Computed values

Task: estimate the HSE06 result for a calcium-for-gallium substitution (CaGa) in GaN (gallium mononitride) (charge +1, spin 1, about Cs symmetry, nucleus: Ga with 4 N at 1.91 to 1.98 Å, 1.98 Å from the atom with the most spin, mean of 2 alike).
Answer: nuclear quadrupole coupling constant (NQCC) of gallium-69 25.0 MHz, asymmetry of the EFG tensor 0.51, atomic spin population (Voronoi partitioning) -0.005 electrons, site-projected net spin of s character (PAW sphere) -0.005 electrons, net p-electron spin within the atom's projector augmented-wave sphere -0.011 electrons and atomic d spin population ρd (PAW sphere) 0.009 electrons

Task: estimate the HSE06 result for Re on Ga's site in beta-Ga2O3 (space group C2/m) (charge +3, spin 1/2, on the Ga site with 6 O at a mean 2.00 Å, about Cs symmetry, nucleus: Ga with 4 O at 1.81 to 1.94 Å, 3.53 Å from the atom with the most spin, mean of 2 alike).
Answer: nuclear quadrupole coupling constant (NQCC) of gallium-69 32.4 MHz, asymmetry of the EFG tensor 0.14, atomic spin population (Voronoi partitioning) 0.001 electrons and net p-electron spin within the atom's projector augmented-wave sphere 0.001 electrons